Calculations on the (110) NbVCo2 surface (P4/mmm, No. 123) (thickness t = 3.9 Å) with PET-OMat-S (machine-learned potential) yield a surface energy of 2.16 J m⁻².
Calculations on Pd3AuCu2Sn8 (Pm, No. 6) with r²SCAN+D3(BJ)-ATM (remark: doubtful: it includes the strain energy of another functional's geometry) yield a ΔE_mix vs. R-3m Pd2CuSn4 and R-3m Au2CuSn4 of -1.593 meV per atom.
With r²SCAN+D3(BJ), we obtain for the (100) facet of copper(II) niobate (CuNb2O6) (P-1, No. 2) (thickness t = 7.3 Å) (remark: not the ground state) an ionization potential of 6.43 eV.
Calculations on Rh4Zn3Sb (I4/mmm, No. 139) with DFT (r2SCAN) yield a formation enthalpy of -0.51 eV atom⁻¹.
With PET-OMat-S (machine-learned potential), we obtain for a Mg atom occupying an In lattice site in Ca5In (P4/mmm, No. 123) (1 in every 4 substituted) a ΔE_sub of 0.79 eV.
With DFT (PBEsol), we obtain for In2AlP3 (Cm) a volume of 23.6 Å3/atom.
With SOGGA, we obtain for TaMo4 (I4/mmm) a DOS near E_F (about ±0.4 eV) of 0.487 states/eV per atom.
Calculations on a Sn atom occupying a Ga lattice site in Y2CuGa (P4/mmm, No. 123) (1 in every 8 substituted) with DFT (r2SCAN) yield a ΔE_sub of -0.12 eV.
Calculations on C substituting for N (site 4 of 7) in ScGa3Al3N7 (R3m) (3.57% C) with SOGGA yield a computed widest gap in the density of states around E_F of 0.916 eV and a computed HOMO-LUMO gap of 0.000 eV.
With hybrid DFT (HSE06), we obtain for the neutral Se vacancy (site 1 of 3) in Sc6PtSe5 (C2/m, No. 12) (36 atoms per supercell) a DOS near E_F (about ±0.4 eV) of 0.344 states/eV per atom.
Calculations on MnCr2WO8 (Cmmm, No. 65) with WC (remark: not the ground state) yield a total magnetic moment per atom of 0.74 μB per atom.
Calculations on the neutral P vacancy in MoCoP (Pnma, No. 62) (vs. pure elements, 24 atoms/cell) with r²SCAN+rVV10 yield a defect formation energy of 3.62 eV.